Calculated properties

Q: What does GGA-PBEsol give for Y2O2Se (yttrium oxyselenide) in I4/mmm, tetragonal?
A: The mean atomic volume is 17 Å³ per atom.

Q: What does PET-OMat-S (machine-learned potential) give for RbNa2TaSe4 in I-42m, tetragonal (pressurized to 4 GPa)?
A: The mean atomic volume is 28 Å³ per atom.

Task: estimate the TM result for ZrRh2Au in P4/mmm, tetragonal.
Answer: mean atomic volume 16 Å³ per atom

Task: estimate the HSE06 hybrid DFT result for ordered Zn0.5Cd0.5Se in Pmc2_1, orthorhombic.
Answer: mean atomic volume 26 Å³ per atom

Q: What does r2SCAN meta-GGA give for Hf4ZnInN2 in P-6m2, hexagonal?
A: The mean atomic volume is 16 Å³ per atom.

Task: estimate the mBEEF result for SrSn2Sb2 in C2/m.
Answer: mean atomic volume 32 Å³ per atom

Q: What does GGA-PBEsol give for RuCu3Al4 in P4/mmm, tetragonal?
A: The mean atomic volume is 13 Å³ per atom.

Task: estimate the HSE06 hybrid DFT result for CaGa2P2O7 in R32, rhombohedral.
Answer: mean atomic volume 15 Å³ per atom